N vacancy close to the interface between SiO<sub>2</sub> and the underlying Si<sub>3</sub>N<sub>4</sub>, interface 2, depth 1.1 Å into a-Si<sub>3</sub>N<sub>4</sub>, 3 silicon neighbors
functional: hybrid DFT (HSE06)
remark: one site in one model; the defect moves or rebonds away from this site; this method missed its lab check
+1/0 trap level above the valence band edge of amorphous Si<sub>3</sub>N<sub>4</sub>: 2.29 eV
CTL (+1/0) depth below the a-Si<sub>3</sub>N<sub>4</sub> CBM: 2.16 eV
+1/0 trap level above the valence band edge of amorphous SiO<sub>2</sub>: 4.62 eV
CTL (+1/0) depth below the a-SiO<sub>2</sub> CBM: 2.86 eV
0/-1 trap level above the valence band edge of amorphous Si<sub>3</sub>N<sub>4</sub>: 2.68 eV
CTL (0/-1) depth below the a-Si<sub>3</sub>N<sub>4</sub> CBM: 1.77 eV